Formula & Symmetry & System & Theory & Remark & Result \\
\hline
SiC & P63mc & Hf on Si's site at the single Shockley stacking fault (3,1) on (0001), 4H polytype, Zhdanov numbers counted towards the Si face, charge 0 & r2SCAN (VASP) & - & relaxation volume Ω$_{rel}$ in the bulk-like region distant from the fault 10.1 Å3 \\
gas-phase reaction TaMe5 + NH3 → TaMe4(NH2) + CH4 & - & - & transition-state theory on ωB97M(2)//PBE0-D3(BJ) & not checked against measurements; the barrier from the reactants' complex may be much higher & log10 of the effective first-order rate constant in s⁻¹ for 100 Pa of coreactant at 200 °C -2.0; log10 of the effective first-order rate constant in s⁻¹ for 100 Pa of coreactant at 300 °C -1.2; log10 of the effective first-order rate constant in s⁻¹ for 100 Pa of coreactant at 400 °C -0.6 \\
wurtzite GaN with Sc on 33.3% of the cation sites & - & (0001) film at -3% biaxial strain, one quasi-random Ga32Sc16N48 cell, single domain & r2SCAN+rVV10 & not checked against measurements & stiffness tensor element c$_{11}$ 312 GPa; stiffness tensor element c$_{12}$ 164 GPa; stiffness tensor element c$_{13}$ 136 GPa; stiffness tensor element c$_{33}$ 311 GPa; stiffness tensor element c$_{44}$ 60 GPa \\
InGaZnO$_4$ in the amorphous phase & - & O atom (neighbours Ga at 1.89 Å (which has 4 O), Zn at 2.05 Å (3 O), In at 2.18 Å (6 O), Zn at 2.23 Å (4 O); 3.64 Å from the defect) at an O vacancy holding one H (charge +1; as H on metal; the missing O was bonded to 2 Ga and 1 Zn; nearest metals Ga at 1.8 Å, Zn at 2.0 Å, Ga at 2.8 Å, Zn at 3.2 Å and In at 3.3 Å) & r2SCAN ΔSCF & not checked against measurements; a learned potential made the glass; without the cell's charged background, about 0.2 eV higher per unit of positive charge & O 1s core-level binding energy shift relative to the O average in the defect-free film 0.35 eV \\
(211) twin boundary in rutile SnO2 & - & - & HSE06 & from thin grains and few k-points, so it can be tenths of an eV off & calculated band-gap energy 2.19 eV; topmost occupied level with respect to the bulk VBM 0.58 eV; lowest empty level referenced to the bulk CBM -0.13 eV \\
interstitial B at the Σ5 (310)[001] symmetric tilt grain boundary in fluorite CoSi2 & - & one solute atom per 0.89 nm² & PBEsol & not checked against measurements; the fracture surfaces are metastable & effect of solute on work of separation, per solute atom, Rice-Wang (positive = cohesion-enhancing, negative = embrittling), ground-state solute site on either fracture surface -0.04 eV \\
(221)[1$\bar{1}$0] STGB in β-Sn & - & - & r2SCAN & r2SCAN puts another bulk phase lower; the boundary is a wide layer & distance from the center of the largest interstitial hole to the nearest nucleus 2.86 angstrom \\
an isolated pair of neutral Ga and Tl atoms & - & lowest electronic state found, relative to the separate atoms & scalar-relativistic Hartree-Fock & not checked against measurements; lacks spin-orbit coupling, which matters here & interaction energy ΔE$_{int}$ at 1.8 Å 6.730 eV; interaction energy ΔE$_{int}$ at 2 Å 2.720 eV; interaction energy ΔE$_{int}$ at 2.2 Å 0.906 eV; interaction energy ΔE$_{int}$ at 2.4 Å 0.116 eV \\
reaction CHCCHCHCHC* → CHCCH* + CHCHC* on Si-terminated IrSi(011) (axes b < a < c) & - & - & harmonic transition-state theory on optB88-vdW//rev-vdW-DF2 & the same calculation in rev-vdW-DF2 missed its lab check on barriers & 200 °C forward rate constant, log10(k/s⁻¹) -0.2; 300 °C forward rate constant, log10(k/s⁻¹) 2.1; 400 °C forward rate constant, log10(k/s⁻¹) 3.7; log10 of the reverse reaction rate per site in s⁻¹ at unit coverages and 300 °C 4.0 \\
GaN & - & Si$_{Ga}$ center, charge +1, C3v symmetry, local vibrational mode: the highest of 5, 2-fold degenerate & RPBE at r2SCAN's lattice & may lie within the host's longitudinal optical band & ω$_{harm}$ 777 cm^-1 \\
Rh(CH$_2$CHCH$_2$)$_2$(CH$_2$CCH$_2$)(ads) → Rh(CH$_2$CHCH$_2$)$_2$(ads) + CH$_2$CCH$_2$(ads) on RhSi(011) with Si termination, MnP structure type, axes b < a < c & - & - & optB88-vdW//rev-vdW-DF2 & this method puts whole depositions too far uphill & ΔE of reaction with adsorbates at infinite separation -0.56 eV \\
α-quartz SiO$_2$ & P3$_2$21 & Mg$_{Si}$–C$_{Si}$ complex, charge -1, spin 1/2, about C1 symmetry, nucleus: Si with 4 O at 1.56 to 1.65 Å, 4.66 Å from the atom with the most spin & r2SCAN on HSE06 geometries & the isotropic part lacks core polarization & isotropic hyperfine constant a(²⁹Si) -1.76 MHz; ²⁹Si anisotropic hyperfine parameter b (with A∥ = a + 2b) -0.36 MHz \\
initially bare Si(100), with buckled dimers (p(2×2)), then modified (added HCl: 3.4 per nm²) & - & recoil ejection of SiCl from the surface, kick along the outward normal to the group SiCl as a whole, which has 3 Si-Si bonds to the surface and whose Si lies 1.95 Å below the highest atom, 1.18 nm² cell at 0 K, one trajectory after a recoil of 10.13 eV & r2SCAN molecular dynamics & - & SiCl kinetic energy perpendicular to the surface at 9.46 fs 9.13 eV; SiCl kinetic energy perpendicular to the surface at 19.58 fs 6.96 eV; SiCl kinetic energy perpendicular to the surface at 32.64 fs 4.42 eV; SiCl kinetic energy perpendicular to the surface at 47.73 fs 3.01 eV; SiCl kinetic energy perpendicular to the surface at 65.33 fs 2.18 eV; SiCl kinetic energy perpendicular to the surface at 85.13 fs 1.47 eV \\
interstitial B at the Σ5 (210)[001] symmetric tilt grain boundary in fluorite NiSi2 & - & most stable interstitial site, one solute atom per 1.30 nm² & r2SCAN & not checked against measurements & energy change on segregation from an interstitial site in bulk NiSi$_2$ (negative if energetically favourable) -3.67 eV \\
amorphous Ta$_2$O$_5$ surface bearing 4.7 OH groups per nm² & - & reaction Mo(cht)(CO)3 → Mo(cht)(CO)2* + CO (Mo(cht)(CO)3 = tricarbonyl(cycloheptatriene)molybdenum), 1.27 nm² periodic slab, gas held at 10 Pa & transition-state theory on ωB97M-V//r2SCAN+rVV10 & r2SCAN+rVV10 missed its lab check on sticking probabilities; one patch of a glass that a learned potential made; other bonds change too; the slab has a lower form & Arrhenius activation energy of the surface reaction starting from the adsorbed state at 250 °C 1.55 eV; log10 of the rate constant from the adsorbed state in s⁻¹ at 250 °C -2.9; log10 of the backward rate constant (s⁻¹) at 250 °C 4.1; log10 of the reactive sticking probability at 250 °C -8.9 \\
Ir(111) surface reaction cyclo[CH(O)CH$_2$CH$_2$CHCHCH$_2$CH$_2$CH]* → 1,5-cyclooctadiene* + O* & - & cod: 1,5-cyclooctadiene & harmonic transition-state theory on optB88-vdW//rev-vdW-DF2 & the same calculation in rev-vdW-DF2 missed its lab check on barriers & 200 °C forward rate constant, log10(k/s⁻¹) 3.2; 300 °C forward rate constant, log10(k/s⁻¹) 5.0; 400 °C forward rate constant, log10(k/s⁻¹) 6.3; log10 of the reverse reaction rate per site in s⁻¹ at unit coverages and 300 °C 2.3 \\
gas-phase reaction Pd(iPrCp)2 → Pd(iPrCp) + iPrCp & - & - & r2SCAN-D4//PBE0-D3(BJ) & not checked against measurements; a ground state's spin is unsure & enthalpy of bond dissociation at 298 K 262.2 kJ/mol \\
rutile TiO$_2$ & P4$_2$/mnm & Ag$_{Ti}$ center, net magnetization 1 μB (q = -2), 0 μB (q = -3) & HSE06 & depends on the cell's size; such values missed their lab check & PL band width W(0 K) for electron capture by the -2 state 0.50 eV \\
uncovered (111) face of copper & - & F atom (bonded to I, and to Cu of the surface; F-I 2.01 Å, F-surface Cu 2.27 Å; one of 2 alike) of intact adsorbed IF5, adsorption density 1.14 nm⁻² & RPBE ΔSCF on r2SCAN+rVV10 geometries & not checked against measurements; partly dissociated, with a bond stretched by over 18% & F 1s core-electron binding energy (CEBE) shift vs. isolated IF$_5$ (F attached to I, 1.83 Å from the adjacent heavy atom), with the work function of the surface without adsorbate added -5.36 eV \\
the gas-phase protolysis HfI4 + CH3OH → Hf(CH3O)I3 + HI & - & - & ωB97M-V//ωB97X-D3(BJ) & this method missed its lab check on transition metals' reaction enthalpies & enthalpy of reaction at 298 K -31.3 kJ/mol; reaction Gibbs energy Δ$_r$G at 100 °C and 1 bar -32.9 kJ/mol; reaction Gibbs energy Δ$_r$G at 200 °C and 1 bar -33.1 kJ/mol; reaction Gibbs energy Δ$_r$G at 300 °C and 1 bar -33.4 kJ/mol; reaction Gibbs energy Δ$_r$G at 400 °C and 1 bar -33.7 kJ/mol \\
vacancy-compensated Cd-doped HfO$_2$ (monoclinic, P21/c) with 6.25% Cd on cation sites and 3.12% vacancies on O sites & - & cell and ions relaxed to zero stress, single Hf$_{30}$Cd$_2$O$_{62}$ SQS cell & r2SCAN+rVV10 & not checked against measurements & shortest lattice parameter of the pseudocubic cell 5.117 angstrom; median of the three pseudocubic lattice parameters 5.161 angstrom; largest pseudocubic lattice parameter 5.296 angstrom \\
γ-InSe & R3m & As on Se's site, on the 3a site with 3 In neighbours at a mean 2.65 Å & DD-RSH-CAM & this charge state isn't settled & As–In nearest-neighbour bond length for charge 0 2.60 angstrom; off-center distance of the As dopant, charge state 0 0.16 angstrom \\
Ge & - & Cr$_{i}$ migration, path: the lowest for long-range travel, charge +1 & r2SCAN & this method missed its lab check & volume of migration, defined as +∂E$_m$/∂p 5.5 Å3; ∂E$_m$/∂ε$_{biax}$ in the (001) plane, tensile strain positive -32 meV/%; minimum strain derivative of the migration barrier over orientations, uniaxial stress along [110] (tensile strain positive) -24 meV/%; (∂E$_m$/∂ε)_max over orientations, uniaxial stress along [110], tension positive -7 meV/% \\
near-interface Si dangling bond with two C and one N back-bonds at nitrided SiO$_2$ on 4H-SiC(11$\bar{2}$0) & - & 0.7 Å from interface 1, 4H-SiC side & r2SCAN & one site in one model; shallow levels aren't counted & thermodynamically stable charge state with E$_F$ at the 4H-SiC valence band maximum 1 e; stable charge state for E$_F$ at the 4H-SiC conduction band minimum -1 e \\